DD-RSH-CAM gives ordered Mg0.5Hg0.5O [R-3m] (-1.2% [0001] uniaxial strain) a calculated smallest direct gap of 4.631 eV.